Computed values

With HSE06 at r²SCAN's lattice, we obtain for La_Zr–P_Si in ZrSiO₄ (zirconium(IV) silicate) [I4₁/amd] (charge 0, C2v symmetry) a mean distance from P to 4 O neighbours (for the defect's P) of 1.533 Å.